First-principles data

At the B3LYP-D4/C-PCM level, the third transition state in the aqueous cleavage of the Ti-N bond of Ti(OH)3-NHTi(OH)3 (a cluster model of the oxidised surface of a nitride of Ti) by H2O2 (keeping its O-O bond) (3 further explicit waters, etchant at 1 mol/L, a path on which the metal first binds the new group; at this point: H transfer) shows an interatomic distance r(Ti-N) for the bond to the departing group of 2.225 Å and a magnitude of the imaginary wavenumber of 769 cm^-1. According to ωB97X-D3(BJ), the reaction of Ti(CH3)Cl3 with N2H4 to form Ti(NH2NH)(CH3)Cl2 and HCl in the gas phase has a Ti-N distance (new bond, first product) of 1.85 Å, a Mayer bond index for the Ti-N bond formed in the first product of 1.39, a Hirshfeld charge of Ti in the first product of 0.44 e, a H–Cl internuclear separation for the new bond in the second-listed product of 1.28 Å and a Mayer bond order of the new H-Cl bond in the second product of 0.99. According to B3LYP-D4/C-PCM, the second transition state in the aqueous cleavage of the Ti-N bond of Ti(OH)3-NHTi(OH)3 (a cluster model of the oxidised surface of a nitride of Ti) by Cl⁻ (3 further explicit waters, etchant at 1 mol/L, a path on which the metal first binds the new group; at this point: Ti-N breaks) has an interatomic distance r(Ti-N) for the bond to the departing group of 3.021 Å and a magnitude of the imaginary wavenumber of 100 cm^-1.